Calculated properties

- m-ZrO2 (-111) slab in vacuum (P21/c, 6 cation layers), 1 substitutional Ca (surface-layer Zr site) and 1 V_O per 44 Å² supercell, clean slab: LDA on r2SCAN+rVV10 geometries (remark: not checked against measurements) solution energy (taking up rock-salt CaO and giving off monoclinic ZrO2) -0.595 eV per Ca, change on doping in the vacuum-level step (face near the dopants minus far face) -0.81 eV